First-principles data

MgGaAlO4 (P4122)
functional: r2SCAN
calculated band gap Eg: 4.50 eV

Sr4ZrO6 (#167)
functional: r2SCAN
incompressibility: 95 GPa

Ba3NiO5 (#140)
functional: r2SCAN
V/N: 17.0 Å³/atom

V5Se8 (#12)
functional: r2SCAN+rVV10
magnetization M: 0.00 μ_B/atom